Calculations on the F + Ta system (two neutral atoms in free space) (lowest electronic state found, head-on collision, by centre-of-mass energy) with scalar-relativistic CCSD(T) (remark: not checked against measurements) yield a distance of closest approach at 300 eV of 0.691 Å, a distance of closest approach at 1000 eV of 0.4918 Å and a distance of closest approach at 3000 eV of 0.3365 Å.
With scalar-relativistic Hartree-Fock, we obtain for the Rb + Au system (two neutral atoms in free space) (lowest electronic state found, head-on collision, by centre-of-mass energy) (remark: not checked against measurements) a distance of closest approach at 1 eV of 2.294 Å, a distance of closest approach at 3 eV of 2.098 Å, a distance of closest approach at 10 eV of 1.790 Å, a distance of closest approach at 30 eV of 1.503 Å, a distance of closest approach at 100 eV of 1.207 Å and a distance of closest approach at 300 eV of 0.961 Å.
With scalar-relativistic ωB97M-V, we obtain for the S + Br system (two neutral atoms in free space) (lowest electronic state found, head-on collision, by centre-of-mass energy) (remark: not checked against measurements) a distance of closest approach at 1 eV of 1.689 Å, a distance of closest approach at 3 eV of 1.621 Å, a distance of closest approach at 10 eV of 1.474 Å, a distance of closest approach at 30 eV of 1.279 Å, a distance of closest approach at 100 eV of 1.014 Å and a distance of closest approach at 300 eV of 0.748 Å.
Calculations on the V + Pt system (two neutral atoms in free space) (lowest electronic state found, head-on collision, by centre-of-mass energy) with scalar-relativistic PBE0 (remark: not checked against measurements; lacks spin-orbit coupling, which matters here) yield a distance of closest approach at 1 eV of 1.670 Å, a distance of closest approach at 3 eV of 1.608 Å, a distance of closest approach at 10 eV of 1.475 Å, a distance of closest approach at 30 eV of 1.299 Å and a distance of closest approach at 100 eV of 1.071 Å.
Calculations on the K + Sr system (two neutral atoms in free space) (lowest electronic state found, head-on collision, by centre-of-mass energy) with scalar-relativistic Hartree-Fock (remark: not checked against measurements) yield a distance of closest approach at 1 eV of 3.178 Å, a distance of closest approach at 3 eV of 2.466 Å, a distance of closest approach at 10 eV of 1.900 Å, a distance of closest approach at 30 eV of 1.502 Å, a distance of closest approach at 100 eV of 1.114 Å and a distance of closest approach at 300 eV of 0.822 Å.
With scalar-relativistic r2SCAN, we obtain for the Sb + Ir system (two neutral atoms in free space) (lowest electronic state found, head-on collision, by centre-of-mass energy) (remark: not checked against measurements; lacks spin-orbit coupling, which matters here) a distance of closest approach at 1 eV of 1.891 Å, a distance of closest approach at 3 eV of 1.832 Å, a distance of closest approach at 10 eV of 1.697 Å, a distance of closest approach at 30 eV of 1.513 Å, a distance of closest approach at 100 eV of 1.258 Å and a distance of closest approach at 300 eV of 1.008 Å.
With scalar-relativistic r2SCAN, we obtain for the Al + Te system (two neutral atoms in free space) (lowest electronic state found, head-on collision, by centre-of-mass energy) (remark: not checked against measurements) a distance of closest approach at 1 eV of 1.828 Å, a distance of closest approach at 3 eV of 1.749 Å, a distance of closest approach at 10 eV of 1.580 Å, a distance of closest approach at 30 eV of 1.337 Å, a distance of closest approach at 100 eV of 1.031 Å and a distance of closest approach at 300 eV of 0.790 Å.
With scalar-relativistic r2SCAN, we obtain for the Mn + Mo system (two neutral atoms in free space) (lowest electronic state found, head-on collision, by centre-of-mass energy) (remark: not checked against measurements) a distance of closest approach at 1000 eV of 0.593 Å and a distance of closest approach at 3000 eV of 0.4119 Å.
Calculations on the S + Ba system (two neutral atoms in free space) (lowest electronic state found, head-on collision, by centre-of-mass energy) with scalar-relativistic r2SCAN (remark: not checked against measurements) yield a distance of closest approach at 1000 eV of 0.584 Å and a distance of closest approach at 3000 eV of 0.3942 Å.
With scalar-relativistic PBE0, we obtain for the Cl + Zn system (two neutral atoms in free space) (lowest electronic state found, head-on collision, by centre-of-mass energy) (remark: not checked against measurements) a distance of closest approach at 1000 eV of 0.4981 Å and a distance of closest approach at 3000 eV of 0.3309 Å.
Calculations on the Be + C system (two neutral atoms in free space) (lowest electronic state found, head-on collision, by centre-of-mass energy) with scalar-relativistic r2SCAN (remark: not checked against measurements) yield a distance of closest approach at 1 eV of 1.197 Å, a distance of closest approach at 3 eV of 1.117 Å, a distance of closest approach at 10 eV of 0.952 Å, a distance of closest approach at 30 eV of 0.710 Å, a distance of closest approach at 100 eV of 0.4543 Å and a distance of closest approach at 300 eV of 0.2926 Å.
With scalar-relativistic MP2, we obtain for an isolated pair of neutral H and Br atoms (lowest electronic state found, head-on collision, by centre-of-mass energy) (remark: not checked against measurements) a distance of closest approach at 1000 eV of 0.1701 Å and a distance of closest approach at 3000 eV of 0.0887 Å.
With scalar-relativistic LDA, we obtain for the Rb + Os system (two neutral atoms in free space) (lowest electronic state found, head-on collision, by centre-of-mass energy) (remark: not checked against measurements; lacks spin-orbit coupling, which matters here) a distance of closest approach at 1 eV of 1.960 Å, a distance of closest approach at 3 eV of 1.834 Å, a distance of closest approach at 10 eV of 1.645 Å, a distance of closest approach at 30 eV of 1.433 Å and a distance of closest approach at 100 eV of 1.173 Å.
With scalar-relativistic LDA, we obtain for an isolated pair of neutral He and Ir atoms (lowest electronic state found, head-on collision, by centre-of-mass energy) (remark: not checked against measurements) a distance of closest approach at 300 eV of 0.4737 Å, a distance of closest approach at 1000 eV of 0.3013 Å and a distance of closest approach at 3000 eV of 0.1847 Å.
With scalar-relativistic PBE0, we obtain for the Ge + I system (two neutral atoms in free space) (lowest electronic state found, head-on collision, by centre-of-mass energy) (remark: not checked against measurements) a distance of closest approach at 1 eV of 1.931 Å, a distance of closest approach at 3 eV of 1.850 Å, a distance of closest approach at 10 eV of 1.677 Å, a distance of closest approach at 30 eV of 1.445 Å, a distance of closest approach at 100 eV of 1.151 Å and a distance of closest approach at 300 eV of 0.904 Å.
With scalar-relativistic MP2, we obtain for the Ba + Lu system (two neutral atoms in free space) (lowest electronic state found, head-on collision, by centre-of-mass energy) (remark: not checked against measurements) a distance of closest approach at 3 eV of 2.225 Å, a distance of closest approach at 30 eV of 1.587 Å, a distance of closest approach at 100 eV of 1.269 Å, a distance of closest approach at 300 eV of 1.001 Å and a distance of closest approach at 1000 eV of 0.746 Å.
Calculations on the Rb + Sb system (two neutral atoms in free space) (lowest electronic state found, head-on collision, by centre-of-mass energy) with scalar-relativistic Hartree-Fock (remark: not checked against measurements) yield a distance of closest approach at 1000 eV of 0.693 Å and a distance of closest approach at 3000 eV of 0.4856 Å.
With scalar-relativistic PBE0, we obtain for an isolated pair of neutral Ti and Ag atoms (lowest electronic state found, head-on collision, by centre-of-mass energy) (remark: not checked against measurements) a distance of closest approach at 1000 eV of 0.599 Å and a distance of closest approach at 3000 eV of 0.4124 Å.
With scalar-relativistic LDA, we obtain for the Cr + Tl system (two neutral atoms in free space) (lowest electronic state found, head-on collision, by centre-of-mass energy) (remark: not checked against measurements; lacks spin-orbit coupling, which matters here) a distance of closest approach at 1 eV of 2.049 Å, a distance of closest approach at 3 eV of 1.915 Å, a distance of closest approach at 10 eV of 1.686 Å, a distance of closest approach at 30 eV of 1.433 Å and a distance of closest approach at 100 eV of 1.138 Å.
Calculations on an isolated pair of neutral Si and Sb atoms (lowest electronic state found, head-on collision, by centre-of-mass energy) with scalar-relativistic CCSD(T) (remark: not checked against measurements) yield a distance of closest approach at 1 eV of 1.822 Å, a distance of closest approach at 3 eV of 1.739 Å, a distance of closest approach at 10 eV of 1.570 Å, a distance of closest approach at 30 eV of 1.334 Å, a distance of closest approach at 100 eV of 1.036 Å and a distance of closest approach at 300 eV of 0.796 Å.
Calculations on an isolated pair of neutral Ne and Sr atoms (lowest electronic state found, head-on collision, by centre-of-mass energy) with scalar-relativistic LDA (remark: not checked against measurements) yield a distance of closest approach at 1 eV of 2.022 Å, a distance of closest approach at 3 eV of 1.768 Å, a distance of closest approach at 10 eV of 1.486 Å, a distance of closest approach at 30 eV of 1.209 Å, a distance of closest approach at 100 eV of 0.906 Å and a distance of closest approach at 300 eV of 0.681 Å.
Calculations on an isolated pair of neutral C and Se atoms (lowest electronic state found, head-on collision, by centre-of-mass energy) with scalar-relativistic CCSD(T) (remark: not checked against measurements) yield a distance of closest approach at 1000 eV of 0.376 Å and a distance of closest approach at 3000 eV of 0.2298 Å.
With scalar-relativistic CCSD(T), we obtain for an isolated pair of neutral H and Mn atoms (lowest electronic state found, head-on collision, by centre-of-mass energy) (remark: not checked against measurements) a distance of closest approach at 10 eV of 0.840 Å, a distance of closest approach at 30 eV of 0.632 Å, a distance of closest approach at 100 eV of 0.432 Å, a distance of closest approach at 300 eV of 0.2828 Å, a distance of closest approach at 1000 eV of 0.1503 Å and a distance of closest approach at 3000 eV of 0.0733 Å.
Calculations on the Be + Ba system (two neutral atoms in free space) (lowest electronic state found, head-on collision, by centre-of-mass energy) with scalar-relativistic r2SCAN (remark: not checked against measurements) yield a distance of closest approach at 1000 eV of 0.3843 Å and a distance of closest approach at 3000 eV of 0.2386 Å.
Calculations on the Sb + Ba system (two neutral atoms in free space) (lowest electronic state found, head-on collision, by centre-of-mass energy) with scalar-relativistic PBE0 (remark: not checked against measurements) yield a distance of closest approach at 1 eV of 2.303 Å, a distance of closest approach at 3 eV of 2.175 Å, a distance of closest approach at 10 eV of 1.937 Å, a distance of closest approach at 30 eV of 1.651 Å, a distance of closest approach at 100 eV of 1.313 Å and a distance of closest approach at 300 eV of 1.020 Å.
With scalar-relativistic ωB97M-V, we obtain for the Cl + Pt system (two neutral atoms in free space) (lowest electronic state found, head-on collision, by centre-of-mass energy) (remark: not checked against measurements) a distance of closest approach at 300 eV of 0.837 Å, a distance of closest approach at 1000 eV of 0.604 Å and a distance of closest approach at 3000 eV of 0.4254 Å.
With scalar-relativistic ωB97M-V, we obtain for an isolated pair of neutral Na and Os atoms (lowest electronic state found, head-on collision, by centre-of-mass energy) (remark: not checked against measurements) a distance of closest approach at 300 eV of 0.751 Å, a distance of closest approach at 1000 eV of 0.532 Å and a distance of closest approach at 3000 eV of 0.3662 Å.
With scalar-relativistic r2SCAN, we obtain for an isolated pair of neutral Ag and Cs atoms (lowest electronic state found, head-on collision, by centre-of-mass energy) (remark: not checked against measurements) a distance of closest approach at 1 eV of 2.200 Å, a distance of closest approach at 3 eV of 2.040 Å, a distance of closest approach at 10 eV of 1.787 Å, a distance of closest approach at 30 eV of 1.525 Å, a distance of closest approach at 100 eV of 1.236 Å and a distance of closest approach at 300 eV of 0.991 Å.
Calculations on an isolated pair of neutral As and La atoms (lowest electronic state found, head-on collision, by centre-of-mass energy) with scalar-relativistic PBE0 (remark: not checked against measurements) yield a distance of closest approach at 1000 eV of 0.675 Å and a distance of closest approach at 3000 eV of 0.4761 Å.
With scalar-relativistic r2SCAN, we obtain for the In + Pt system (two neutral atoms in free space) (lowest electronic state found, head-on collision, by centre-of-mass energy) (remark: not checked against measurements; lacks spin-orbit coupling, which matters here) a distance of closest approach at 1 eV of 1.917 Å, a distance of closest approach at 3 eV of 1.852 Å, a distance of closest approach at 10 eV of 1.708 Å, a distance of closest approach at 30 eV of 1.513 Å, a distance of closest approach at 100 eV of 1.253 Å and a distance of closest approach at 300 eV of 1.002 Å.
With scalar-relativistic MP2, we obtain for the K + Sb system (two neutral atoms in free space) (lowest electronic state found, head-on collision, by centre-of-mass energy) (remark: not checked against measurements) a distance of closest approach at 1 eV of 2.410 Å, a distance of closest approach at 3 eV of 2.156 Å, a distance of closest approach at 10 eV of 1.771 Å, a distance of closest approach at 30 eV of 1.463 Å, a distance of closest approach at 100 eV of 1.140 Å and a distance of closest approach at 300 eV of 0.852 Å.
Calculations on the P + Au system (two neutral atoms in free space) (lowest electronic state found, head-on collision, by centre-of-mass energy) with scalar-relativistic ωB97M-V (remark: not checked against measurements) yield a distance of closest approach at 1000 eV of 0.588 Å and a distance of closest approach at 3000 eV of 0.4126 Å.